Computed values

## rhombohedral S (space group R-3), at 0.5 GPa
HSE06+D3 results
calculated energy gap: 3.31 eV
experimental value: S (native sulfur, Fddd) at ambient pressure: band gap = 2.6 eV (approximate)

## rhombohedral Pb4CdSe5 (space group #166)
r²SCAN results
calculated energy gap: 0.77 eV

## orthorhombic Ga3AlN3P (space group #46)
HSE12 results
calculated energy gap: 0.48 eV

## monoclinic Ti3SnO8 (space group #3), +0.75% uniaxial strain along [100]
HSE06 results
calculated energy gap: 3.99 eV

## tetragonal Co5Al4Si (space group #123)
HSE06 results
calculated energy gap: 0.00 eV

## monoclinic Zr4Ta2SiC4 (space group #12)
vdW-DF-cx results
calculated energy gap: 0.00 eV

## monoclinic C5FeSe5 (space group #15)
DD-RSH-CAM results
calculated energy gap: 2.68 eV

## hexagonal Li2Ba2AsBi (space group #187)
HSE06 results
calculated energy gap: 1.19 eV

## hexagonal BaRh3Ni2 (space group #191)
SG4 results
calculated energy gap: 0.00 eV

## monoclinic Ga2SSeTe (space group #8)
vdW-DF2 results
remark: doubtful: the gap is so narrow that the bands may be crossed or inverted
calculated energy gap: 0.13 eV

## rhombohedral LaY2B6 (space group #166), +3% biaxial strain in the (0001) plane
HSEsol results
calculated energy gap: 0.00 eV

## orthorhombic FeCo10Ni (space group #25), at 5 GPa
PBEsol results
calculated energy gap: 0.00 eV

## monoclinic Cd2Ge2PAs3 (space group #5)
M06 results
calculated energy gap: 1.17 eV

## orthorhombic arsenic(III) telluride (As2Te3) (space group #62)
HSE06+D3(BJ) results
calculated energy gap: 0.50 eV
experimental value: As2Te3 (amorphous): optical gap = 0.83 eV (300 K, liquid quenched)

## L12 Ni3Ge, at 9 GPa
WC results
calculated energy gap: 0.00 eV

## Zr3Ga (space group Pm-3m)
HSE06 results
calculated energy gap: 0.00 eV